InGaZnO4 in the amorphous state, Ga atom (bonded to 5 O; 3.78 Å from the defect) at an O vacancy (charge +2; the missing O was bonded to 2 In and 1 Zn; nearest metals Zn at 2.1 Å, In at 2.2 Å, In at 2.4 Å, Ga at 3.1 Å and Ga at 3.4 Å) by LAK on r²SCAN geometries (remark: such values missed their lab check; a learned potential made the glass) → ⁷¹Ga NMR quadrupolar coupling parameter C_Q 21.6 MHz